{"compound": "hexagonal CaNi3AlB", "space_group": "P6/mmm", "method": "r2SCAN", "quadrupole coupling size (Al) [MHz]": 9.09, "highest NQR line (Al) [MHz]": 2.73, "field gradient Vzz (B) [×10²¹ V/m²]": -0.07, "field gradient's asymmetry (B)": 0.00, "quadrupole coupling size (B) [MHz]": 0.069, "highest NQR line (B) [MHz]": 0.034}
{"compound": "tetragonal Sr2Cu4ZnGa3", "space_group": "P-4m2", "method": "r2SCAN", "quadrupole coupling size (Zn) [MHz]": 11.1, "highest NQR line (Zn) [MHz]": 3.34}
{"compound": "AuTaS2", "space_group": "P-6m2", "method": "r2SCAN", "quadrupole coupling size (S) [MHz]": 9.97, "highest NQR line (S) [MHz]": 4.98}
{"compound": "UHICl", "space_group": "R3m", "method": "r²SCAN+rVV10", "quadrupole coupling size (I) [MHz]": 155, "highest NQR line (I) [MHz]": 46.5, "field gradient Vzz (Cl) [×10²¹ V/m²]": -0.30, "field gradient's asymmetry (Cl)": 0.06, "quadrupole coupling size (Cl) [MHz]": 0.584, "highest NQR line (Cl) [MHz]": 0.292}
{"compound": "chalcopyrite GaAlP2", "method": "r2SCAN", "quadrupole coupling size (Al) [MHz]": 0.029, "highest NQR line (Al) [MHz]": 0.009, "field gradient Vzz (P) [×10²¹ V/m²]": -2.15, "field gradient's asymmetry (P)": 0.94}
{"compound": "monoclinic BiGaZrO5", "space_group": "C2/c", "method": "r2SCAN", "quadrupole coupling size (Ga) [MHz]": 13.3, "highest NQR line (Ga) [MHz]": 6.73, "field gradient Vzz (Zr) [×10²¹ V/m²]": 10.3, "field gradient's asymmetry (Zr)": 0.44, "quadrupole coupling size (Zr) [MHz]": 44.0, "highest NQR line (Zr) [MHz]": 12.7}
{"compound": "tetragonal Ba2Pt4CuIn3", "space_group": "P-4m2", "method": "r2SCAN", "quadrupole coupling size (Cu) [MHz]": 3.20, "highest NQR line (Cu) [MHz]": 1.60}
{"compound": "monoclinic LaZrTaN3", "space_group": "P21/m", "method": "r2SCAN", "quadrupole coupling size (Zr) [MHz]": 16.7, "highest NQR line (Zr) [MHz]": 4.49, "field gradient Vzz (Ta) [×10²¹ V/m²]": 7.02, "field gradient's asymmetry (Ta)": 0.65, "quadrupole coupling size (Ta) [MHz]": 538, "highest NQR line (Ta) [MHz]": 110}